Compound & Symmetry & Case & Theory & Remark & Result \\
\hline
Tl$_{2}$CaMn$_{2}$Te$_{4}$ & C2/m & - & PET-OMat-S (machine-learned potential) & - & lowest ω$_{opt}$(Γ) (< 0 if imaginary) 20.01 cm^-1 \\
CuPt-ordered Ga$_{2}$PAs & - & at 2 GPa & GFN1-xTB (tight binding) & without LO-TO splitting & highest phonon wavenumber at q = 0 (without LO–TO splitting) 319 cm^-1 \\